Calculated properties

[HISS] monoclinic HfO2 [P21/c], Si on Hf's site next to Si on Hf's site, net spin 0 μB at charge 0 and 1 μB at charge -1 (remark: one charge is never the lowest (negative U); such values missed their lab check): energy released on relaxing charge state 0 from the equilibrium geometry of charge state -1 to its own = 2.68 eV
[DFT-HSE06] alpha-quartz silica [#154], Tc_{Si}, total spin moment of 3 μB in the -2 charge state and 4 μB in the -3 charge state, with a metastable structure in the -2 charge state (remark: an unsure charge correction; such values missed their lab check): energy released on relaxing charge state -2 from the equilibrium geometry of charge state -3 to its own = 1.44 eV, mean number of phonons emitted (Huang–Rhys factor) on relaxing in charge state -2 from the charge -3 geometry = 48, effective phonon energy at charge -2, -2/-3 configuration coordinate = 25 meV, energy released on relaxing charge state -3 from the equilibrium geometry of charge state -2 to its own = 1.43 eV, mean number of phonons emitted (Huang–Rhys factor) on relaxing in charge state -3 from the charge -2 geometry = 49, effective phonon energy at charge -3, -2/-3 configuration coordinate = 24 meV
[DFT-r2SCAN] 4H-silicon carbide, (S_{C}–v_{Si}) defect complex, hk configuration, C(h) and Si(k) sites, total magnetic moment 1 μ_B for q = -1 and 0 μ_B for q = -2 (remark: such values missed their lab check): energy released on relaxing charge state -1 from the equilibrium geometry of charge state -2 to its own = 0.30 eV, mean number of phonons emitted (Huang–Rhys factor) on relaxing in charge state -1 from the charge -2 geometry = 4.3, effective phonon energy at charge -1, -1/-2 configuration coordinate = 59 meV, energy released on relaxing charge state -2 from the equilibrium geometry of charge state -1 to its own = 0.36 eV, mean number of phonons emitted (Huang–Rhys factor) on relaxing in charge state -2 from the charge -1 geometry = 5.0, effective phonon energy at charge -2, -1/-2 configuration coordinate = 64 meV
[DFT-HSE06] corundum (aluminum oxide), N_{O}, total spin moment of 1 μB in the +4 charge state and 0 μB in the +3 charge state (remark: it has rearranged away from the named sites; the same atoms are lower as another defect; an unsure charge correction; from an extrapolated curve; such values missed their lab check): energy released on relaxing charge state +4 from the equilibrium geometry of charge state +3 to its own = 1.66 eV, mean number of phonons emitted (Huang–Rhys factor) on relaxing in charge state +4 from the charge +3 geometry = 25